Simulation summary

formula; space group; functional; remark; ΔH_mix relative to Pb2ZrSnO6 (P4mm) and Pb2ZrHfO6 (P4mm) [meV atom⁻¹]
Pb4Zr2HfSnO12; I4mm; SevenNet-0 (machine-learned potential); doubtful: the cell and its end members may not have kept one structure; -3.948